{"compound": "trigonal CdZnSe2 (11-20) surface", "space_group": "P3m1", "system": "6.1 Å thick film", "method": "PW91+U", "remark": "doubtful: it includes the strain energy of another functional's geometry", "specific surface energy [J m⁻²]": 0.24}
{"compound": "rutile VO2 (100) surface", "system": "4.5 Å thick film", "expt.": "VO2 (P21/c): work function 4.81 eV", "method": "PW91", "workfunction [eV]": 5.42}
{"compound": "Mo2S2SeTe", "space_group": "P3m1", "system": "neutral Se-on-Mo antisite (next to 3 S and 3 Te), 24-atom cell, from the pure elements", "method": "r2SCAN", "remark": "doubtful: it includes the strain energy of another functional's geometry", "defect formation energy [eV]": 4.89}
{"compound": "tetragonal TaTiRu2 (110) surface", "space_group": "P4/mmm", "system": "8.7 Å thick film", "method": "PBE", "remark": "doubtful", "DOS within ~0.2 eV of EF [states/eV per atom]": 0.723}
{"compound": "Ga2SeS", "space_group": "P63mc", "system": "sheet, 3 layers", "method": "SevenNet-0+D3(BJ) (machine-learned potential)", "cleaving energy [J m⁻²]": 0.31}
{"compound": "rhombohedral ScInO3", "space_group": "R3c", "system": "Ti replacing In, on 1 of 8 sublattice sites", "method": "PBE", "remark": "doubtful", "cell spin magnetic moment [Bohr magnetons]": 0.482, "maximum atom-resolved spin moment [Bohr magnetons]": 0.369}
{"compound": "tetragonal CoNiSi4 (101) surface", "space_group": "P4/mmm", "system": "12.4 Å thick film", "method": "PBE", "mean NN distance [Å]": 2.313, "distance between the top and bottom atomic planes of the slab [Å]": 10.79, "minimum interatomic distance [Å]": 2.281}
{"compound": "rhombohedral K4HgP2", "space_group": "R-3m", "system": "neutral P-on-Hg antisite defect, 28-atom supercell", "method": "PBE", "average outward relaxation of the first-neighbor shell around the defect [Å]": -0.489, "maximum host-atom displacement [Å]": 0.912}
{"compound": "rutile SnO2 (100) surface", "system": "12.1 Å thick film", "expt.": "SnO2 (P42/mnm): ionisation energy 8.6 eV", "method": "HSE06@PBE", "ionization potential (IP) [eV]": 9.35}
{"compound": "tetragonal Na2HgO2", "space_group": "I4/mmm", "system": "neutral Na-on-Hg antisite defect, 25-atom supercell", "method": "PBEsol", "cell spin magnetic moment [Bohr magnetons]": 1, "maximum atom-resolved spin moment [Bohr magnetons]": 0.377}
{"compound": "FeB-type TiSi", "system": "neutral interstitial B atom, 32-atom supercell", "method": "r2SCAN", "DOS within ~0.4 eV of EF [states/eV per atom]": 0.389}
{"compound": "orthorhombic Ni2SiGe (010) surface", "space_group": "Pmc2_1", "system": "17.2 Å thick film", "method": "PBE", "DOS within ~0.2 eV of EF [states/eV per atom]": 0.439}